Simulation summary

PET-OMat-S (machine-learned potential) predicts that Pb replacing Ta (site 1 of 2) in ordered HfTa1.5Nb0.5C3 in P2/m, monoclinic (sublattice concentration 1/6) has a ΔE_sub of 7.59 eV.
PBE predicts that Pd substituting for Co in C15 TaCo2 in Fd-3m (1 in 16) has a ΔE_sub of 0.60 eV.